Computed values

Be3Al2Si6O18 (P6/mcc) / DFT-LDA (remark: of the electrons alone, at long wavelengths) / refr. index 1.59 / optical anisotropy Δn 0.000623; vs measured: refractive index 1.575 (beryl, single crystal, at 589 nm, mean index, emerald variety), size of the birefringence 0.006 (beryl, at 589 nm, uniaxial negative)
CsCu2I3 (Cmcm), on the r2SCAN+rVV10 structure / HISS / theoretical VBM–CBM gap 3.7 eV
CsCl-type OsTi / vdW-DF2 / formation enthalpy -0.8 eV per atom
orthorhombic yttrium orthoferrite / DFT-LDA / Fe spin magnetic moment ms 0.81 μB
K2ReH9 (potassium nonahydridorhenate) (P-62m, #189) / r²SCANh / theoretical VBM–CBM gap 6.4 eV
ZnCr2O4 (zinc chromite) (Fd-3m, #227) / SCAN / formation enthalpy -2.3 eV per atom; vs measured: formation enthalpy -1554 kJ/mol (298 K)
Cs3Cu2I5 (Pnma) / HSE06, corrected for spin-orbit coupling / theoretical smallest direct band-gap energy Eg,dir 3.55 eV; vs measured: band gap 3.8 eV (single crystal)
Au (gold) / r²SCAN0 / a-axis lattice constant 4.114 Å; vs measured: a = 4.079 Å (fcc, 298 K, X-ray diffraction)